DFT results

[r2SCAN ΔSCF on r2SCAN+rVV10 geometries] HfO2(-111) (monoclinic, hydroxylated, 2.3 terminal OH nm⁻² + 2.3 bridging OH nm⁻²), Hf atom (in Br2HHfO; bonded to O and 2 Br, and to 3 O of the surface) of the adsorbed product of the step O-HfBr3* + H2O → O-HfBr2(OH)* + HBr (earlier: HfBr4 binds at O-H and loses Br as HBr), adsorption density 0.76 nm⁻² (remark: not checked against measurements; the product may have lower forms; less sure for a transition metal in a compound): core-level Hf 4f7/2 binding-energy shift (relative to Hf bonded to 4 Br in gaseous HfBr4) = -2.08 eV, initial-state part of the Hf 4f7/2 shift (relative to Hf bonded to 4 Br in gaseous HfBr4) = -1.39 eV, final-state (screening) part of the Hf 4f7/2 shift (relative to Hf bonded to 4 Br in gaseous HfBr4) = -0.69 eV